Computed values

formula	symmetry	system	theory	remark	result
In$_2$BP$_3$	No. 119	+1.5% uniaxial strain along [001]	r²SCAN	-	calculated E$_g$ (direct) 0.584 eV
Ru10SiGe	C2/m	-	OFR2	-	electronic DOS in a window of about ±0.4 eV centered on the Fermi energy 1.056 states/eV per atom
LaBrClI	No. 6	+3.38% shear strain between [100] and [010]	DSH	-	calculated bandgap 4.76 eV
silver chromium bismuth chloride AgCr$_2$BiCl$_8$	No. 97	-	r²SCAN+rVV10	not the ground state	V/N 23.1 Å³ per atom